{"compound": "monoclinic lanthanum oxyorthosilicate", "method": "r2SCAN + spin-orbit coupling", "r2SCAN gap with the coupling [eV]": 5.10, "experiment": "optical gap = 4.94 eV (undoped, indirect-allowed Tauc plot, diffuse reflectance)"}
{"compound": "monoclinic C14H17NO5", "space_group": "P21", "method": "r2SCAN + spin-orbit coupling", "r2SCAN gap with the coupling [eV]": 2.75}
{"compound": "orthorhombic AsCuO5Zn", "space_group": "Pnnm", "method": "r2SCAN + spin-orbit coupling", "r2SCAN gap with the coupling [eV]": 0.76}
{"compound": "CaGeP2", "space_group": "C2/c", "method": "r2SCAN + spin-orbit coupling", "r2SCAN gap with the coupling [eV]": 1.14}
{"compound": "monoclinic lithium indium molybdate (LiInMo2O8)", "space_group": "C2/c", "method": "r2SCAN + spin-orbit coupling", "r2SCAN gap with the coupling [eV]": 3.28}
{"compound": "triclinic C6H11Cd2Cl5N2O3", "space_group": "P-1", "method": "r2SCAN + spin-orbit coupling", "r2SCAN gap with the coupling [eV]": 4.72}
{"compound": "Na4Cr2O8·3H2O", "space_group": "Fdd2", "method": "r2SCAN + spin-orbit coupling", "r2SCAN gap with the coupling [eV]": 3.31}
{"compound": "orthorhombic CaSb2SrZn", "space_group": "Cmc21", "method": "r2SCAN + spin-orbit coupling", "r2SCAN gap with the coupling [eV]": 0.27}
{"compound": "monoclinic Br6PdZn", "space_group": "C2/m", "method": "r2SCAN + spin-orbit coupling", "r2SCAN gap with the coupling [eV]": 0.54}
{"compound": "rhombohedral Cs2O6Se2Sr", "space_group": "R-3m", "method": "r2SCAN + spin-orbit coupling", "r2SCAN gap with the coupling [eV]": 4.81}
{"compound": "Cs2Al2O(OH)6", "space_group": "Aea2", "method": "r2SCAN + spin-orbit coupling", "r2SCAN gap with the coupling [eV]": 5.29}
{"compound": "trigonal CsSb2TlZn2", "space_group": "P-3m1", "method": "r2SCAN + spin-orbit coupling", "r2SCAN gap with the coupling [eV]": 0.41}